DFT results

Sb-doped 4H-SiC (P6₃mc, 1.0×10²¹ cm⁻³, 2.08% of C sites substituted) (ordered array of neutral impurities on hexagonal (h) sites, 4 nearest-neighbor Si, pure host's r2SCAN lattice, local symmetry 3m, spin-orbit coupling neglected) was studied in TASK on r²SCAN geometries (remark: not checked against measurements; another form is close in energy, and other methods may prefer it), where its EF − EC (rigid-band approximation, undoped host at the same electron concentration) equals 0.380 eV and its rigid-band density of states at the Fermi level of the undoped host at the same electron concentration equals 6.1e+21 per eV per cm³.